First-principles data

At the HSE06 hybrid DFT level, a neutral vacant H site (VH) in tetragonal BeH2 in I-42d, no. 122 (48-site supercell) shows a calculated largest gap near EF of 2.175 eV, a calculated HOMO-LUMO gap of 2.175 eV, a total spin magnetic moment of the cell of 1 μB and a largest local spin magnetic moment μ_spin of 0.057 μB.
According to GGA-PBEsol, a neutral Na vacancy (9-fold site) in hexagonal Na3P in P63/mmc (24-atom cell, P-rich) has an E_form of 1.0 eV.
According to HSE06 hybrid DFT, H replacing O (HO) (next to 5 Li and 1 U) in tetragonal Li4UO5 in I4/m, no. 87 (1 out of 20) has a calculated HOMO-LUMO gap of 1.706 eV, a total spin magnetic moment of the cell of 1 μB and a largest local spin magnetic moment μ_spin of 0.808 μB.
At the r2SCAN meta-GGA level, TlMnVCl6 in P312 (remark: doubtful: the run may have ended in a false, metastable or unconverged electronic or spin state) shows a cell length a of 6.393 angstrom and a c-axis length of 7.043 angstrom.
According to HSE06 hybrid DFT, a (11-20)-oriented surface of rhombohedral Y3Sc2 in R-3m, no. 166 (film thickness 6.8 Å) (remark: doubtful: it includes the strain energy of another functional's geometry) has an E_surf of 1.1 J/m².
At the MEAM (force field) level, tetragonal FeCoNi3 in I4mm, no. 107 shows a modulus of rigidity (Hill average) of 77.70 GPa, a Young's modulus (Voigt–Reuss–Hill average) of 205.3 GPa, a C11 of 347.5 GPa, a C12 of 80.56 GPa, a C13 of 148.1 GPa and a C33 of 272.0 GPa.
According to PBEsol+SOC, tetragonal Zr2FeIn in P4/mmm, no. 123 has a magnetization M of 0.2 μB per atom.
At the r2SCAN meta-GGA level, Fe replacing Ti (FeTi) in C54 TiSi2 (1 out of 12) shows an average DOS within approximately ±0.4 eV of the Fermi level of 0.339 states/eV per atom.
According to MACE-MPA-0 (machine-learned potential), Ga2PSb in C2/m has a cell volume per atom of 20 Å³ per atom.
According to HISS, pyrite-type PdSe2 has an average DOS within approximately ±0.4 eV of the Fermi level of 0.438 states/eV per atom.
According to PET-OMat-S (machine-learned potential), IrCo2Al4 in R-3m has a modulus of rigidity (Hill average) of 82.68 GPa, a Young's modulus (Voigt–Reuss–Hill average) of 209.4 GPa, a C11 of 278.7 GPa, a C12 of 101.2 GPa, a C13 of 82.72 GPa and a C33 of 256.5 GPa.
According to HSE06 hybrid DFT, a (010) film of Ni5Si (about 11 Å thick) has a magnetization M of 0.5 μB per atom.
At the PET-MAD-S 1.6 (machine-learned potential) level, monoclinic Cu2ZnGeTeSe3 in Cm, no. 8 shows an incompressibility of 60 GPa.
According to GGA-PBEsol, a (110)-oriented surface of monoclinic Pd5Ag2 in C2/c, no. 15 (film thickness 9.0 Å) has an average DOS within approximately ±0.2 eV of the Fermi level of 1.454 states/eV per atom.
According to HISS, a neutral vacant Al site (VAl) in tetragonal MgGa6Al in P4/mmm, no. 123 (32-site supercell) has an average DOS within approximately ±0.4 eV of the Fermi level of 0.312 states/eV per atom.
At the r2SCAN meta-GGA level, Ir replacing Rh (IrRh) in tetragonal RhNiCu2 in I-4m2, no. 119 (1 out of 8) shows an average DOS within approximately ±0.4 eV of the Fermi level of 0.819 states/eV per atom, an electron spin polarization in an energy window around EF of -44.41 %, a total spin magnetic moment of the cell of 11.46 μB and a largest local spin magnetic moment μ_spin of 0.824 μB.